Simulation summary

a-In-Ga-O (In:Ga = 1:2) containing an H_i defect was studied in DD-PBE0 (remark: a learned potential made the glass; not checked against measurements; some of its traps are shallow in r2SCAN, and may ionise in a larger cell), where its standard deviation σ across sites of the energy of H bound as O–H beside two trapped electrons with respect to hydridic H, both at charge -1 equals 0.39 eV.
interstitial H in amorphous In-Ga-Zn oxide (In:Ga:Zn = 1:1:4) was studied in DD-PBE0 (remark: a learned potential made the glass; not checked against measurements; some of its traps are shallow in r2SCAN, and may ionise in a larger cell), where its standard deviation σ across sites of the energy of H bound as O–H beside two trapped electrons with respect to hydridic H, both at charge -1 equals 0.40 eV.
a-In-Ga-O (In:Ga = 2:1) containing an H_i defect was studied in HISS (remark: a learned potential made the glass; not checked against measurements; some of its traps are shallow in r2SCAN, and may ionise in a larger cell), where its standard deviation σ across sites of the energy of H bound as O–H beside two trapped electrons with respect to hydridic H, both at charge -1 equals 0.61 eV.
Within DD-PBE0, interstitial H in a-InGaZnO₄ cooled at a rate of 270 K ps⁻¹ (remark: a learned potential made the glass; not checked against measurements; some of its traps are shallow in r2SCAN, and may ionise in a larger cell) is found to have a standard deviation σ across sites of the energy of H bound as O–H beside two trapped electrons with respect to hydridic H, both at charge -1 of 0.42 eV.